AuCaBa<sub>2</sub> (space group Amm2, orthorhombic) by MACE-MPA-0 (machine-learned potential) (remark: doubtful: it relaxed to a cell whose proportions differ from the given one's by over 8%) -> bulk modulus 16 GPa
Nb<sub>2</sub>Hf<sub>2</sub>CN<sub>3</sub> (space group P4mm, tetragonal) by PET-OMAD-S (machine-learned potential) -> bulk modulus 256 GPa
BiNbHf<sub>2</sub> (space group P4/mmm, tetragonal) by hybrid DFT (HSE06) -> bulk modulus 126 GPa
Cu<sub>2</sub>LuLaO<sub>2</sub>Se<sub>2</sub> (space group P4mm, tetragonal) by DFT (PBEsol) -> bulk modulus 90 GPa